Calculated properties

| formula | space group | case | functional | remark | hole effective mass mh* harmonically averaged over directions [m₀] | lab value |
|---|---|---|---|---|---|---|
| Ca4SbB3O10 | Cm | - | PBE | doubtful | 6.602 | - |
| lithium metaarsenite | P3m1, No. 156 | - | LDA | - | 0.399 | - |
| Al2 O6 Sn1 Sr1 | I-42m, No. 121 | - | PBEsol | - | 1.157 | - |
| As1 In4 P3 | Amm2, No. 38 | - | LDA | doubtful: the gap is so narrow that the bands may be inverted | 0.060 | - |
| cubic perovskite lead hafnate | - | under 6 GPa pressure | PBEsol | doubtful | 0.458 | - |
| Ge4 S1 Se3 | Pm, No. 6 | (001) in-plane biaxial strain of -2.4% | LDA | doubtful: the gap is so narrow that the bands may be inverted | 0.293 | - |
| Br1 Cl1 H2 Sr2 | P4mm, No. 99 | - | r2SCAN | - | 0.849 | - |
| As4 Ga5 P1 | I-4m2, No. 119 | - | PBE | - | 0.069 | - |
| Cd1 Hg1 S2 | P-4m2, No. 115 | - | r2SCAN+D4 | - | 0.198 | - |
| Al2 Ga1 In1 O6 | R32, No. 155 | ordered R32 structure with 100% unlike-atom pairs | mBJ | doubtful | 2.748 | - |
| Al5P3As2 | R3m | - | PBE | - | 0.385 | - |
| Hf1 O9 Pb3 Ti2 | Pm, No. 6 | - | PBEsol | doubtful | 0.501 | - |
| 4H-silicon carbide | P63mc, No. 186 | [0001] axis strained uniaxially by +3% | PBE+D3(BJ) | - | 0.676 | unstrained SiC (4H, P63mc): hole mass 1 m_e (300 K) |
| hexagonal boron nitride | - | [11-20] axis strained uniaxially by -0.8% | SCAN | doubtful | 0.953 | - |
| lead selenate | C2/c, No. 15 | - | PBE | - | 0.642 | - |
| perovskite cesium cadmium fluoride | - | under biaxial strain of +3% in the (111) plane, other dimensions fixed | PBEsol | doubtful | 1.093 | - |